Simulation summary

DFT (r2SCAN) run on amorphous InGaO_x (In/Ga = 2/1), In atom (bonded to 6 O; to 7 O without the defect; 2.63 Å from the defect) at an O vacancy holding two H (charge +2; as one H on metal and a hydroxyl; the missing O was bonded to 4 In; nearest metals In at 2.1 Å, In at 2.2 Å, In at 2.3 Å, In at 2.6 Å and In at 3.6 Å) (remark: such values missed their lab check, which had only other elements; a learned potential made the glass) finished: ¹¹⁵In quadrupolar coupling constant C_Q = -241 MHz, quadrupolar asymmetry = 0.64
ωB97X-D3(BJ) run on gaseous YF3, name: yttrium trifluoride finished: Y–F distance (center to ligand) = 2.007 Å, bond angle ∠(F–Y–F) = 120 deg
ωB97M-V//PBE0-D3(BJ) run on gas-phase reaction MnCp2 + H2O → MnCp(OH) + CpH (remark: not checked against measurements; a ground state's spin is unsure) finished: molar enthalpy of reaction, Δ_rH_m, at 298 K = 39.9 kJ/mol, free energy change ΔG for the reaction at 298 K, 1 bar = 31 kJ/mol, free energy change ΔG for the reaction at 500 K, 1 bar = 24 kJ/mol, free energy change ΔG for the reaction at 700 K, 1 bar = 17 kJ/mol
LAK + Landauer transport run on asymmetric 54.0° grain boundary (-2 -11 8)/(-4 -1 2) (Σ63) in bcc Mo (remark: the same calculation in r2SCAN missed its lab check) finished: resistance-area product = 0.867 fΩ m², average electron reflection coefficient, incident from the (-2 -11 8) grain = 49.5 %, average electron reflection coefficient, incident from the (-4 -1 2) grain = 50.4 %, conductance per area from the Landauer formula = 0.5760 ×10¹⁵ S/m²